Simulation summary

When monoclinic Ti₄Si₃Ge in P2/m (+2.4% (001) biaxial strain) is calculated with revPBE, the average DOS within approximately ±0.2 eV of the Fermi level is 0.588 states/eV per atom, the strain energy per atom is 8.143 meV per atom and the average of the two in-plane principal stresses (tension taken as positive) is 3.166 GPa.

When trigonal InGaSbI in P3m1 is calculated with rev-vdW-DF2, the cell volume per atom is 36.6 A^3/atom.

When AlBN2 in Cm is calculated with mBJ, the calculated minimum direct band gap is 4.244 eV.

When trigonal CaAl₂Si₂ in P3̄m1 is calculated with WC, the calculated VBM–CBM gap is 0.00 eV. Experiment gives CaAl2Si2 (P-3m1) a band gap of 0 eV (CaAl2Si2 type, a metal, no gap).

We ran r2SCAN on hexagonal Zr₄Al₃C₆ in P6₃/mmc (at a pressure of 2.5 GPa) and found that its unit-cell edge length a is 3.336 Å, its lattice parameter c is 32.90 Å, its density ρ is 5.426 g/cm3, its average nearest-neighbor distance ⟨dNN⟩ is 2.161 Å, its shortest C nearest-neighbour distance is 1.926 Å and its longest center-to-vertex distance in the C coordination polyhedron is 2.391 Å.

We ran HSE06 on monoclinic Cd₄SSe₃ in Cm and found that its calculated minimum direct band gap is 1.736 eV.

We ran PET-MAD-S 1.6 (machine-learned potential) on trigonal CdZnTe₂ in P3m1 (+0.5% (0001) biaxial strain) and found that its cell volume per atom is 32.0 A^3/atom.

When alpha-quartz SiO₂ (+2.25% uniaxial deformation along [0001]) is calculated with PBE+D3(BJ), the mean clamped-ion dielectric constant is 2.438. When unstrained SiO2 (α-quartz, P3121) is measured, the electronic permittivity is 2.4.

We ran PBEsol on rhombohedral Ru₄GeSi₃ in R3 and found that its cell volume per atom is 13.2 A^3/atom.

We ran PBE on orthorhombic ZrTi₃Si₂Ge₂ in Pmm2 and found that its calculated VBM–CBM gap is 0.00 eV.

We ran PBE on a 2D sheet of Sb₄Se₃Te₃ (isotropic in-plane strain of -1.5%) and found that its calculated minimum direct band gap is 0.609 eV.

When La8Ni5B12 in C2/m is calculated with PBE, the maximum local spin moment is 0.000 μB.